Compound & Symmetry & System & Functional & Remark & Result \\
\hline
BaPd2GaSb & P4/nmm & (100) surface, 4.6 Å film & DFT-LDA & doubtful: it includes the strain energy of another functional's geometry & surface energy per unit area 0.94 J m-2 \\
Sb₂TeSe₄ & C2/m & - & DFT-LDA & doubtful: the cell and its end members may not have kept one structure & Sb₂Te₅–Sb₂Se₅ mixing energy (C2/m endmembers as reference) -46.64 meV per atom \\
Li₂TlMnBr₆ (100) & P-1 & 20.8 Å film & HSEsol & doubtful: the cells may differ in a second way, such as a distortion that only some of them made, so their differences needn't come from the stated change & calculated energy band gap 0.52 eV \\
SrH₄O₂I₂ & C2/m & Oᵢ× center, 27-atom cell & DFT-LDA & - & calculated largest E_g near the Fermi energy 2.640 eV; calculated energy of the lowest unoccupied state relative to the highest occupied state 2.640 eV \\
HfZrO4 & I41/amd & (110) surface, 7.1 Å film & GGA-PBEsol & - & electron affinity (EA) 2.14 eV \\
LaScZrPt₂ & F222 & - & PET-OMat-S (machine-learned potential) & - & mean atomic volume 23.5 Å^3/atom \\
BaAg₂Bi₂ (100) & P4/nmm & 7.4 Å film & optB88-vdW & - & density of states within about 0.2 eV of the Fermi energy 0.500 states/eV per atom \\
WMoSi₂C₄ (11-20) & P3m1 & 4.6 Å film & r²SCAN & - & surface energy per unit area 2.13 J m-2 \\
NbWS₂Te₂ & - & Se_S center (next to 2 Nb and 1 W) in a sheet, 1 in 12 & r²SCAN & - & lattice parameter a 3.425 Å; lattice parameter b 5.936 Å; out-of-plane distance between the outermost atoms 3.955 Å; avg. dopant–NN distance (3 neighbors) 2.572 Å; relative variation of the area per atom 0.264 % \\
YGa₆ & P4/nbm & - & DFT-LDA & - & density of states within about 0.4 eV of the Fermi energy 0.206 states/eV per atom \\
V₄GaC₃ & P6₃/mmc & - & TM & doubtful: it includes the strain energy of another functional's geometry & E_form -0.62 eV/atom \\
V₃Ag₂SbS₆ & P31m & P_S center (3-fold site), 1 in 18 & HSEsol & - & density of states within about 0.4 eV of the Fermi energy 0.413 states/eV per atom \\